With HSE06, we obtain for O-deficient site (V_O) with added H close to the a-HfO₂/a-Al₂O₃ interface (0.9 Å into the amorphous Al2O3 from interface 1) (remark: one site in one model; includes a wider rearrangement of the stack; not checked against measurements) a binding energy (positive if bound) relative to interstitial H 4.6 Å into the amorphous Al₂O₃, Fermi level at the CBM of amorphous HfO₂ of 0.74 eV.